Simulation summary

Calculations on Mg2Er/ZnO(000-1) with r2SCAN with HSE06 band edges (remark: this method failed its lab check; 4f levels left out) yield an n-type Schottky barrier height of -0.18 eV.